1. RhO(MeCp) adsorbed on Rh(211): rev-vdW-DF2 shortest bond between an Rh atom of the adsorbate and an Rh atom of the surface 2.57 Å, shortest C–Rh bond length between adsorbate and surface 2.13 Å, shortest O–Rh bond length between adsorbate and surface 2.01 Å, length of the longest C-C bond within the adsorbed species 1.50 Å, maximum Rh-C bond length within the adsorbate 2.24 Å, d_Rh–O of the adsorbed species 2.04 Å